Task: estimate the r2SCAN+rVV10 with HSE06 band edges result for MgBr₂(0001) [P3̄m1] on top of SnO(001) [P4/nmm].
Answer: VBO (film − the substrate) -3.55 eV and CBO (film − the substrate) 1.67 eV

Task: estimate the r2SCAN+rVV10 with HSE06 band edges result for MgAl₂O₄(111) [Fd3̄m] on top of BaTiSi₃O₉(112̄0) [P6̄c2].
Answer: VBO (film − the substrate) 1.28 eV and CBO (film − the substrate) 3.48 eV

Task: estimate the r2SCAN+rVV10 with HSE06 band edges result for BN(0001) [P6₃/mmc] on top of GeTe(100) [Fm3̄m], fit 3.
Answer: VBO (film − the substrate) -2.09 eV and CBO (film − the substrate) 3.15 eV

Task: estimate the r2SCAN+rVV10 result for Si(100) [Fd3̄m] on a PtS(110) [P4₂/mmc] substrate, fit 2.
Answer: ideal work of separation 2.17 J/m^2, shortest distance across the interface 2.23 Å and dipole-induced potential shift at the interface -0.471 eV

Q: What does r2SCAN+rVV10 with HSE06 band edges give for MoO₃(100) [Pnma] on top of PtGeSe(010) [Pca2₁]?
A: The VBO (film − the substrate) is -2.36 eV and the CBO (film − the substrate) is -0.0563 eV.

Q: What does r²SCAN give for the CdTe(110)/Pd₂Si interface?
A: The interface energy E_int is 0.811 J/m^2.

Task: estimate the r²SCAN result for HfSnO₄ (hafnium tin oxide) (space group P2/c, #13).
Answer: formation enthalpy -2.81 eV atom⁻¹

Task: estimate the HSE06 with r2SCAN's spin-orbit shift result for monolayer MoS₂ stacked on monolayer SnSe₂.
Answer: calculated band gap Eg of the bottom layer 1.45 eV and calculated band gap Eg of the top layer 2.07 eV

Q: What does r2SCAN+rVV10 with HSE06 band edges give for the ZrO₂(101) (tetragonal zirconia structure)/Ag(111) interface?
A: The Schottky barrier Φn is 1.56 eV.

Q: What does r²SCAN give for the Ga₂AsP(001)/PdIn interface?
A: The interface energy E_int is 0.869 J/m^2.

Q: What does r2SCAN+rVV10 give for AlP(100) [F4̄3m] on a MgS(100) [Fm3̄m] substrate?
A: The ideal work of separation is 0.676 J/m^2, the shortest distance across the interface is 2.31 Å and the dipole-induced potential shift at the interface is 1.40 eV.

Task: estimate the r2SCAN+rVV10 with HSE06 band edges result for Fm-3m Ni(100) on P42/nmc HfO2(100), fit 3 (remark: this method failed a lab check: a barrier's change between two metals on one substrate).
Answer: Schottky barrier Φn 2.50 eV and Schottky barrier Φp 3.80 eV
In experiments on Ni on HfO2, the Schottky barrier for electrons is 3.4 eV (ALD film on (100) Si, internal photoemission).

Q: What does r2SCAN+rVV10 give for Fdd2 PtF4(010) on Fm-3m RbF(100)?
A: The ideal work of separation is 0.388 J/m^2, the shortest distance across the interface is 2.83 Å and the dipole-induced potential shift at the interface is 3.01 eV.

Q: What does r2SCAN+rVV10 with HSE06 band edges give for a film of In(001) [I4/mmm] on NdBO₃(101) [Pnma] (remark: this method failed a lab check: a barrier's change between two metals on one substrate; 4f levels left out)?
A: The Schottky barrier Φn is 2.40 eV and the Schottky barrier Φp is 4.02 eV.

Task: estimate the r2SCAN+rVV10 with HSE06 band edges result for Fm-3m Pb(111) on Fm-3m PbS(100) (remark: this method failed a lab check: a barrier's change between two metals on one substrate).
Answer: Schottky barrier Φp 0.820 eV

Q: What does r2SCAN+rVV10 give for Pd(110)/ML GaTe?
A: The Wad (unrelaxed) is 1.52 J/m^2, the interfacial spacing is 2.12 Å, the contact work function is 4.83 eV and the change in E_vac after adding the 2D layer is -0.349 eV.